Simulation summary

formula & space group & theory & result \\
\hline
KPuO3 (potassium plutonium oxide) & No. 221 & r2SCAN+U & largest magnetic moment from the spin density integrated over an atomic sphere 2.78 Bohr magnetons \\
CrPd4Au2 & P1 & r²SCAN & largest magnetic moment from the spin density integrated over an atomic sphere 3.48 Bohr magnetons \\
Rb2Li2NpTe4 (rubidium lithium neptunium telluride) & No. 12 & r2SCAN+rVV10 & largest magnetic moment from the spin density integrated over an atomic sphere 3.30 Bohr magnetons \\
RbNpF5 (rubidium neptunium fluoride) & No. 15 & r2SCAN+U & largest magnetic moment from the spin density integrated over an atomic sphere 2.53 Bohr magnetons; mean spin splitting ⟨ΔEs⟩ of the filled bands (topmost 1 eV) 0.000 eV; mean spin-splitting energy over the first 1 eV of the unoccupied bands 0.00 eV; energy change from the most favourable altermagnetic order to the most favourable competing order 0.0 meV per magnetic atom \\
Mg14ZnCoO16 & P4/mmm & r2SCAN+U & largest magnetic moment from the spin density integrated over an atomic sphere 2.59 Bohr magnetons \\
arupite (Ni3(PO4)2·8H2O) & - & r2SCAN+U+rVV10 & largest magnetic moment from the spin density integrated over an atomic sphere 1.73 Bohr magnetons \\
V3WMn2 & P4/mmm & r²SCAN & largest magnetic moment from the spin density integrated over an atomic sphere 2.75 Bohr magnetons \\
Cm4BCl5 & C2/m & r2SCAN+rVV10 & largest magnetic moment from the spin density integrated over an atomic sphere 6.69 Bohr magnetons \\
Ti-Cr-Ag compound TiCrAg & No. 129 & r²SCAN & largest magnetic moment from the spin density integrated over an atomic sphere 2.27 Bohr magnetons \\
Zr-Ti-Co-In compound Zr2Ti2Co2In5 & No. 10 & r²SCAN & largest magnetic moment from the spin density integrated over an atomic sphere 1.03 Bohr magnetons \\
Ti2TaZn6 & P6/mmm & r²SCAN & largest magnetic moment from the spin density integrated over an atomic sphere 0.46 Bohr magnetons \\
CrVF5 (chromium vanadium fluoride) & No. 15 & r2SCAN+U & largest magnetic moment from the spin density integrated over an atomic sphere 3.10 Bohr magnetons; energy change from the most favourable altermagnetic order to the most favourable competing order -8.6 meV per magnetic atom \\